DFT results

## RbMnSnBr5 [C2/c]
r2SCAN+U+rVV10 shifted to the HSE06 gap results
refractive index at long wavelengths: 1.94
electronic permittivity: 3.78
refractive index at 589 nm: 2.04
birefringence at long wavelengths: 0.058
birefringence at 589 nm: 0.070
Abbe number: 13